First-principles data

| Crystal | Space group | System | Functional | Surface energy per unit area [J m-2] |
|---|---|---|---|---|
| Na5HCl4 | I4/mmm | (100) surface, 3.9 Å film | r²SCAN | 0.33 |